Task: estimate the GGA-PBE result for the (101) surface of SrBaH4 (space group P4/mmm) (3.5 Å film).
Answer: ionization potential 4.41 eV

Q: What does GGA-PBE give for AuSbO₄ (space group C2/c, No. 15)?
A: The mean distance from Sb to its 4 nearest neighbours is 2.005 Å.

Q: What does GGA-PBEsol give for the (11-20) face of GaInNSb (space group R3m, No. 160) (t_film = 3.9 Å)?
A: The ionization potential is 5.11 eV.

Task: estimate the GGA-PBE result for FeNi2 (space group I4/mmm).
Answer: energy of formation -0.05 eV per atom

Task: estimate the r2SCAN+rVV10 result for a Ge(C) center (next to 6 Ta) in TiTa₂C₃ (space group C2/m, No. 12) (biaxially strained by -0.75% in the (11-20) plane ({110} in cubic notation), substituted fraction 1/12) (remark: doubtful: it includes the strain energy of another functional's geometry).
Answer: substitution energy 4.93 eV

Task: estimate the LDA result for a v(Li)⁰ center in Li₂SiO₃ (space group Cmc2₁, No. 36) (48-atom supercell, referenced to the pure elements).
Answer: defect formation energy 5.71 eV

Task: estimate the r²SCAN result for Ge substituting for Al (site 3 of 3) in InAlAsSb (space group P3m1) (1 in 9).
Answer: computed gap between filled and empty levels 0.000 eV

Task: estimate the HSE06@PBE result for the (11-20) face of GaInN₂ (space group P3m1, No. 156) (t_film = 6.7 Å).
Answer: electron affinity 4.39 eV